When ScRu2CoGa4 in R-3m is calculated with MGGAC, the density of states N(E) averaged over approximately E_F ± 0.4 eV is 0.373 states/eV per atom.